DFT results

- CaFCl in #129, -1.5% isotropic strain within the (001) plane: LDA strain along the (001) plane normal 2.006 %
- NiGa$_2$Se$_4$ in #121, +1% isotropic strain within the (001) plane: GGA-PBE strain along the (001) plane normal -1.016 %
- L10 PtPd in #123, -0.75% isotropic strain within the (001) plane: GGA-PBE strain along the (001) plane normal 1.048 %
- Fe$_2$Co$_2$PtNi in #99, +3.6% isotropic strain within the (001) plane: GGA-PBE strain along the (001) plane normal -4.870 %
- ScGaP$_2$O$_8$ in #81, +1% isotropic strain within the (001) plane: GGA-PBEsol strain along the (001) plane normal -0.611 %
- tetragonal perovskite SrTaNO$_2$, -2.4% isotropic strain within the (001) plane: GGA-PBEsol strain along the (001) plane normal 1.207 %
- Mn$_2$Fe$_2$Co$_{10}$NiPd in #139, -1% isotropic strain within the (001) plane: GGA-PBEsol strain along the (001) plane normal 1.094 %
- kesterite CZTSe, -1.2% isotropic strain within the (001) plane: GGA-PBEsol strain along the (001) plane normal 1.544 %
- Ba$_2$RuNbO$_6$ in #123, +2% isotropic strain within the (001) plane: GGA-PBE strain along the (001) plane normal -1.011 %
- Fe$_3$Ni$_2$ in #123, +2% isotropic strain within the (001) plane: GGA-PBEsol strain along the (001) plane normal -1.956 %
- Ag$_3$CuNi$_2$Sn$_2$ in #115, +0.8% isotropic strain within the (001) plane: GGA-PBEsol strain along the (001) plane normal -1.362 %
- emplectite (CuBiS$_2$), +3.6% isotropic strain within the (001) plane: GGA-PBE (remark: doubtful) strain along the (001) plane normal -3.897 %